Compound & Symmetry & System & Theory & Remark & Result \\
\hline
InGa$_3$SeS$_3$ & #156 & As-on-Se substitution ($\mathrm{As_{Se}}$), substituted fraction x = 1/4 & DFT-LDA & doubtful: it includes the strain energy of another functional's geometry & ΔE$_{sub}$ 1.66 eV \\
MgZn3S2Se2 & P3m1 & (11-20) surface, 6.0 Å film & PBEsol+D3(BJ) & - & theoretical bandgap 2.65 eV \\
AgPbSn & #69 & - & DFT (PBEsol) & - & ΔE$_f$ -0.01 eV/atom \\
ordered Ga$_{0.5}$Al$_{0.5}$As & #31 & (100) face, 12.2 Å thick film & DFT-LDA & - & ionization potential (IP) 5.33 eV \\